When monoclinic Co5Pd2 [C2/m] (biaxially strained by -1.5% in the (100) plane) is calculated with DFT (PBEsol), the longest distance from Co to its first shell of neighbours is 2.706 Å and the strain normal to the (100) plane is 1.269 %.
We ran DFT (PBEsol) on cubic Ba2TiHfO6 [Fm-3m] and found that its density is 7.372 g/cm³, its mean distance to the nearest neighbour is 2.173 Å, its lattice constant a is 8.133 Å and its mean distance from the Hf site to its 6 nearest neighbours is 2.081 Å.
When a sheet of WMo2S4TeSe (in-plane ε_xx = ε_yy = +1.5%) is calculated with PBE0@PBE (remark: doubtful), the electron affinity is 3.13 eV.
When a sheet of ZrTiS6 (in-plane ε_xx = ε_yy = +1.5%) is calculated with DFT (PBE) (remark: doubtful), the ionization potential is 5.78 eV.